When HNMe2 adsorbed on Si(110), with one H on each top Si atom (not dissociated, surface concentration 0.80E14 cm-2) is calculated with RPBE-D3//r²SCAN+rVV10 (remark: not checked against measurements), the Ead (negative values indicate attraction to the surface) is -0.30 eV.
We ran RPBE//rev-vdW-DF2 on Ir(CH2CHCH2)3_ads on iridium (211) (remark: the same calculation in rev-vdW-DF2 missed its lab check) and found that its adsorption energy, with more negative values meaning stronger binding is -2.86 eV and its formation energy with Ir(s), CH4(g) and H2(g) as reference states is 8.90 eV.
We ran r²SCAN+rVV10 on Ti(NMe2)4 adsorbed on bare anatase TiO2(101) (not dissociated, surface concentration 0.52E14 cm-2) (remark: not checked against measurements; partly dissociated, with a bond stretched by over 18%; at best metastable, as a reacted form is lower in r2SCAN+rVV10) and found that its Ead (negative values indicate attraction to the surface) is -2.13 eV.
When SiMe3(OMe) adsorbed on amorphous SiO2 with 4.1 Si-CH3 per nm² (not dissociated, surface concentration 0.69E14 cm-2) is calculated with HSE06-D3//r²SCAN+rVV10 (remark: not checked against measurements; one small patch, and a learned potential made the glass), the Ead (negative values indicate attraction to the surface) is -0.68 eV.